DFT-HSE06 predicts that the (1 1 0) face of Mn2TaSi in No. 225 (d_slab = 8.2 Å) has a calculated band-gap energy of 0.00 eV. DFT-r2SCAN predicts that the (100) surface of Zr3TiN4 in I4/mmm (4.5 Å film) has a WF of 2.51 eV. DFT-PBEsol predicts that substitutional vanadium on the aluminum site in NiAl2O4 (nickel aluminum oxide) in No. 141 (1 out of 8) (remark: doubtful) has a ΔE_sub of 1.62 eV. DFT-PBEsol gives the (1 0 0) face of In8Ag in No. 139 (d_slab = 4.9 Å) a surface energy γ of 0.57 J/m^2.